1. amorphous InGaZnO4 (cooled at 270 K/ps), Ga atom (neighbours O at 1.83, 1.85 and 1.86 Å; H at 1.64 Å; nearest metal Zn at 2.83 Å; 1.64 Å from the defect) at an O vacancy holding two H (charge 0; as two H on metals; the missing O was bonded to 2 In, 1 Ga and 1 Zn; nearest metals Ga at 1.8 Å, In at 2.2 Å, In at 2.3 Å, Zn at 2.3 Å and In at 3.6 Å): HSE06 on r²SCAN geometries (remark: such values missed their lab check; a learned potential made the glass) ⁷¹Ga NMR quadrupolar coupling parameter C_Q 14.8 MHz, quadrupole asymmetry parameter η 0.66
2. am-Ga₂O₃, Ga atom (bonded to 4 O; to 5 O without the defect; 2.11 Å from the defect) at an O vacancy (charge +2; the missing O was bonded to 3 Ga; nearest metals Ga at 1.9 Å, Ga at 2.1 Å, Ga at 2.3 Å, Ga at 3.0 Å and Ga at 3.1 Å): r2SCAN (remark: such values missed their lab check; a learned potential made the glass; includes a lasting rearrangement of the glass) ⁷¹Ga NMR quadrupolar coupling parameter C_Q 16.8 MHz, quadrupole asymmetry parameter η 0.26